{"compound": "HCOOH* → HCOO* + H* on Mo(321) precovered with 3.6 N(CH3)2/nm²", "system": "1.11 nm² cell", "method": "harmonic transition-state theory on r2SCAN+rVV10//rev-vdW-DF2", "remark": "the same calculation in rev-vdW-DF2 missed its lab check on clean surfaces' barriers", "200 °C forward rate constant, log10(k/s⁻¹)": 9.8, "300 °C forward rate constant, log10(k/s⁻¹)": 10.4, "400 °C forward rate constant, log10(k/s⁻¹)": 10.8, "log10 of the reverse reaction rate per site in s⁻¹ at unit coverages and 300 °C": -4.2}
{"compound": "the reaction CH3OH* → CH2OH* + H* on Ru(10-15) precovered with 8.9 CO per nm²", "system": "1.35 nm² cell", "method": "harmonic transition-state theory on r2SCAN+rVV10//rev-vdW-DF2", "remark": "the same calculation in rev-vdW-DF2 missed its lab check on clean surfaces' barriers; the barrier may be too high, as the path starts above the reactants' lowest state; the layer rearranges into a higher form than its reference, and a lower one may exist; the search may have missed a lower arrangement of the layer", "200 °C forward rate constant, log10(k/s⁻¹)": 6.5, "300 °C forward rate constant, log10(k/s⁻¹)": 7.5, "400 °C forward rate constant, log10(k/s⁻¹)": 8.3, "log10 of the reverse reaction rate per site in s⁻¹ at unit coverages and 300 °C": 7.3}
{"compound": "formation of HCO* and H* from HCHO* on the Ir(111) slab with EtCp preadsorbed at a surface density of 1.9 nm⁻²", "system": "1.61 nm² cell", "method": "harmonic transition-state theory on optB88-vdW//rev-vdW-DF2", "remark": "the same calculation in rev-vdW-DF2 missed its lab check on clean surfaces' barriers; the saddle is mainly another motion than the bond's breaking", "200 °C forward rate constant, log10(k/s⁻¹)": 11.9, "300 °C forward rate constant, log10(k/s⁻¹)": 12.1, "400 °C forward rate constant, log10(k/s⁻¹)": 12.2, "log10 of the reverse reaction rate per site in s⁻¹ at unit coverages and 300 °C": 6.6}
{"compound": "the reaction CH3OH* → CH2OH* + H* on Rh(111) precovered with 3.0 PF3 per nm²", "system": "1.01 nm² cell", "method": "harmonic transition-state theory on optB88-vdW//rev-vdW-DF2", "remark": "the same calculation in rev-vdW-DF2 missed its lab check on clean surfaces' barriers", "200 °C forward rate constant, log10(k/s⁻¹)": 5.6, "300 °C forward rate constant, log10(k/s⁻¹)": 6.8, "400 °C forward rate constant, log10(k/s⁻¹)": 7.6, "log10 of the reverse reaction rate per site in s⁻¹ at unit coverages and 300 °C": 6.5}